DFT results

## Al3N4Sc (space group P3m1, #156), -3% (0001) biaxial strain, out-of-plane dimension fixed
GGA-PBEsol results
calculated smallest direct gap: 2.944 eV